At the GGA-PBEsol level, ordered CuTe0.375Se0.125S0.5 [P1] shows a density of electronic states g(E) within roughly 0.4 eV on either side of the Fermi level of 0.255 states/eV per atom and an excess enthalpy over a mechanical mixture of Cmc21 Cu2TeS and Cmc21 Cu2SeS of 0.413 meV atom⁻¹.
According to r²SCAN, gold-site nickel (Ni_{Au}) in BaMg2Au2 [I4/mmm] (on 1 of 10 sublattice sites) has a density of electronic states g(E) within roughly 0.4 eV on either side of the Fermi level of 0.495 states/eV per atom.
At the rVV10 level, bromine-site sulfur (S_{Br}) (next to 3 Mn) in MnFeBr4 [R-3m] (on 1 of 16 sublattice sites) shows a density of electronic states g(E) within roughly 0.4 eV on either side of the Fermi level of 0.602 states/eV per atom, a degree of spin polarisation around EF of -41.52 %, a net spin magnetic moment per cell of 35.16 μB and a largest atomic spin magnetic moment of 4.487 μB.
According to SCAN, CaPtPdGa2 [I-4m2] has a density of electronic states g(E) within roughly 0.4 eV on either side of the Fermi level of 0.447 states/eV per atom.